Computed values

Calculations on the gas-phase reaction MoO2HCl → MoO2 + HCl with CCSD(T)//PBE0-D3(BJ) (remark: not checked against measurements; a large T1 diagnostic) yield a ΔrH(298 K) of 309.0 kJ mol⁻¹. With r2SCAN-D4//ωB97X-D3(BJ), we obtain for the gas-phase reaction HfCp2Cl2 + B(OH)(OSiH3)2 → Hf(OB(OSiH3)2)Cp2Cl + HCl (second reactant: a molecular model of boron's hydroxyl; surface modeled: silica) (remark: not checked against measurements) a reaction enthalpy ΔHr (298 K) of 19.3 kJ mol⁻¹. With PW6B95-D3(BJ)//ωB97X-D3(BJ), we obtain for the gas-phase reaction CoCp(CO) + SiH3OH → CoH(OSiH3)Cp(CO) (second reactant: a molecular model of a lone silanol, in its smallest model; surface modeled: silica) (remark: not checked against measurements) a reaction enthalpy ΔHr (298 K) of 36.8 kJ mol⁻¹. With r2SCAN-D4//ωB97X-D3(BJ), we obtain for the gas-phase oxidative addition RhCp + CH3CH2I → Rh(C2H5)CpI (remark: the same calculation in ωB97M-V missed its lab check on transition metals' reaction enthalpies) a reaction enthalpy ΔHr (298 K) of -293.0 kJ mol⁻¹. With ωB97M-V//PBE0-D3(BJ), we obtain for the gas-phase reaction SeH(SMe) → Se + MeSH (remark: not checked against measurements) a ΔrH(298 K) of 177.6 kJ mol⁻¹, a Gibbs free energy of reaction at 298 K and 1 bar of 143 kJ mol⁻¹, a Gibbs free energy of reaction at 500 K and 1 bar of 119 kJ mol⁻¹ and a Gibbs free energy of reaction at 700 K and 1 bar of 96 kJ mol⁻¹. With r2SCAN-D4//PBE0-D3(BJ), we obtain for the gas-phase reaction LaCl3 + NH3 → LaCl2(NH2) + HCl (remark: not checked against measurements) a ΔrH(298 K) of 120.6 kJ mol⁻¹. Calculations on the gas-phase oxidative addition Mo(CH2CHCH2)Cp(CO) + Si2H6 → Mo(CH2CHCH2)(SiH3)2Cp(CO) with ωB97M-V//ωB97X-D3(BJ) (remark: this method missed its lab check on transition metals' reaction enthalpies) yield a reaction enthalpy ΔHr (298 K) of -157.4 kJ mol⁻¹, a reaction Gibbs energy ΔrG at 100 °C and 1 bar of -81.2 kJ mol⁻¹, a reaction Gibbs energy ΔrG at 200 °C and 1 bar of -60.5 kJ mol⁻¹, a reaction Gibbs energy ΔrG at 300 °C and 1 bar of -39.8 kJ mol⁻¹ and a reaction Gibbs energy ΔrG at 400 °C and 1 bar of -19.3 kJ mol⁻¹. With ωB97M-V//PBE0-D3(BJ), we obtain for the gas-phase reaction Si(NMe2)3(NiPr2) → Si(NHiPr)(NMe2)3 + propene (remark: not checked against measurements) a ΔrH(298 K) of 50.3 kJ mol⁻¹, a Gibbs free energy of reaction at 298 K and 1 bar of -12 kJ mol⁻¹, a Gibbs free energy of reaction at 500 K and 1 bar of -53 kJ mol⁻¹ and a Gibbs free energy of reaction at 700 K and 1 bar of -93 kJ mol⁻¹. Calculations on the gas-phase ligand exchange MoH2Cp2 + AlI3 → MoHCp2I + AlHI2 with ωB97M-V//ωB97X-D3(BJ) (remark: not checked against measurements) yield a reaction enthalpy ΔHr (298 K) of 50.2 kJ mol⁻¹, a reaction Gibbs energy ΔrG at 100 °C and 1 bar of 46.1 kJ mol⁻¹, a reaction Gibbs energy ΔrG at 200 °C and 1 bar of 44.9 kJ mol⁻¹, a reaction Gibbs energy ΔrG at 300 °C and 1 bar of 43.6 kJ mol⁻¹ and a reaction Gibbs energy ΔrG at 400 °C and 1 bar of 42.3 kJ mol⁻¹. Calculations on the gas-phase reaction SbF3 + NH3 → SbF2(NH2) + HF with ωB97M-V//PBE0-D3(BJ) (remark: not checked against measurements) yield a ΔrH(298 K) of 59.7 kJ mol⁻¹, a Gibbs free energy of reaction at 298 K and 1 bar of 56 kJ mol⁻¹, a Gibbs free energy of reaction at 500 K and 1 bar of 54 kJ mol⁻¹ and a Gibbs free energy of reaction at 700 K and 1 bar of 50 kJ mol⁻¹. Calculations on the Al(CH₃CH)(C₂H₅)₂ + H₂O abstraction channel of the gas-phase Al(C₂H₅)₃ + OH reaction with ωB97M-V//ωB97X-D3(BJ) yield a reaction enthalpy ΔHr (298 K) of -103.8 kJ mol⁻¹, a reaction Gibbs energy ΔrG at 100 °C and 1 bar of -109.6 kJ mol⁻¹, a reaction Gibbs energy ΔrG at 200 °C and 1 bar of -111.3 kJ mol⁻¹, a reaction Gibbs energy ΔrG at 300 °C and 1 bar of -113.0 kJ mol⁻¹ and a reaction Gibbs energy ΔrG at 400 °C and 1 bar of -114.7 kJ mol⁻¹. Calculations on the gas-phase reaction Ti(NMe2)3(OMe) → TiH(NMe2)3 + HCHO with r2SCAN-D4//PBE0-D3(BJ) (remark: not checked against measurements) yield a ΔrH(298 K) of 256.5 kJ mol⁻¹. With CCSD(T)//PBE0-D3(BJ), we obtain for the gas-phase reaction Al(EtCp)(CH3)2 → Al(cyclo[C(CH2)CHCHCHCH])(CH3)2 + CH3 (remark: not checked against measurements) a heat of reaction, ΔH, at 298 K of 312.8 kJ mol⁻¹. Calculations on the gas-phase reaction Mn(EtCp)2 + HF → Mn(EtCp)F + EtCpH with PBE0-D3(BJ) (remark: not checked against measurements; the functionals disagree widely; a ground state's spin is unsure) yield a ΔrH(298 K) of -39.8 kJ mol⁻¹ and a reaction entropy at 298 K and 1 bar of 101 J/(mol K). Calculations on the gas-phase reaction Al(dmap)I2 → Al(CH3N(CH2)CH3)I2 + CH3CHO (dmap: 1-dimethylamino-2-propoxide) with optB88-vdW//PBE0-D3(BJ) (remark: not checked against measurements) yield a heat of reaction, ΔH, at 298 K of 250.5 kJ mol⁻¹. With RPBE//PBE0-D3(BJ), we obtain for the gas-phase reaction AlH2(Me-amd) → AlH2(CH3NC(CH3)NCH2) + H (Me-amd: N,N'-dimethylacetamidinate) (remark: not checked against measurements) a heat of reaction, ΔH, at 298 K of 331.9 kJ mol⁻¹.